First-principles data

Si at the Σ5 (210)[001] symmetric tilt grain boundary in bcc Mo, most stable site, one solute atom per 0.89 nm² | r2SCAN meta-GGA | shortest Si–Mo interatomic distance involving the solute 2.48 Å | Bader charge of solute Si -0.65 e | Si solute Voronoi volume 13.2 Å³